DFT results

With r²SCAN+rVV10, we obtain for a (110)-oriented surface of Fe5PtPd3Ni (space group P4mm) (7.5-Å-thick slab) an electronic density of states near the Fermi level (within about 0.2 eV) of 0.693 states/eV per atom, a spin polarization near the Fermi level of -65.63 % and a max. atomic spin moment m_s of 3.420 μ_B. Calculations on rock-salt InAs (space group Fm-3m) with GGA-PBEsol yield an electronic density of states near the Fermi level (within about 0.2 eV) of 0.567 states/eV per atom and a ⟨v_F⟩ of 8.502 10⁵ m/s. With LDA+SOC, we obtain for a (100)-oriented surface of MoAl (space group P4/nmm) (9.6-Å-thick slab) an electronic density of states near the Fermi level (within about 0.2 eV) of 0.784 states/eV per atom. With mBEEF, we obtain for a (010)-oriented surface of Sc3As2S (space group Immm) (10.7-Å-thick slab) (remark: doubtful) an electronic density of states near the Fermi level (within about 0.2 eV) of 0.255 states/eV per atom. With TM, we obtain for TaNbN (space group P21/m) an electronic density of states near the Fermi level (within about 0.2 eV) of 0.411 states/eV per atom. Calculations on the (10-11) surface of NiCu (space group R-3m) (8.5 Å film) with EV93 yield an electronic density of states near the Fermi level (within about 0.2 eV) of 1.101 states/eV per atom, a spin polarization near the Fermi level of -67.40 % and a max. atomic spin moment m_s of 0.617 μ_B. Calculations on a (100)-oriented surface of Sc2Cr2CSi2 (space group C2/m) (8.5-Å-thick slab) with GGA-PBEsol yield an electronic density of states near the Fermi level (within about 0.2 eV) of 0.726 states/eV per atom, a spin polarization near the Fermi level of 20.94 % and a max. atomic spin moment m_s of 2.098 μ_B. With GGA-PBEsol, we obtain for a (010)-oriented surface of Ca3Pt4Si2 (space group C2/m) (6.4-Å-thick slab) an electronic density of states near the Fermi level (within about 0.2 eV) of 0.505 states/eV per atom. Calculations on a (11-20)-oriented surface of Zn2InSb2 (space group P-3m1) (4.3-Å-thick slab) with HSEsol+SOC yield an electronic density of states near the Fermi level (within about 0.2 eV) of 0.314 states/eV per atom. Calculations on a (10-10)-oriented surface of Y3RhPd2Sn3 (space group P-62m) (13.0-Å-thick slab) with HSE yield an electronic density of states near the Fermi level (within about 0.2 eV) of 0.362 states/eV per atom. Calculations on a (001)-oriented surface of V4Rh4Co (space group I4/mmm) (7.3-Å-thick slab) with r²SCAN yield an electronic density of states near the Fermi level (within about 0.2 eV) of 1.296 states/eV per atom. Calculations on NdScGe (space group I4/mmm) with GGA-PBEsol yield an electronic density of states near the Fermi level (within about 0.2 eV) of 2.400 states/eV per atom, a spin polarization near the Fermi level of 82.66 % and a max. atomic spin moment m_s of 3.436 μ_B. With HSE, we obtain for a (010) surface slab of V4Ni2P3 (thickness ≈ 10 Å, indexed as {10-10} in the underlying hexagonal cell) an electronic density of states near the Fermi level (within about 0.2 eV) of 0.460 states/eV per atom.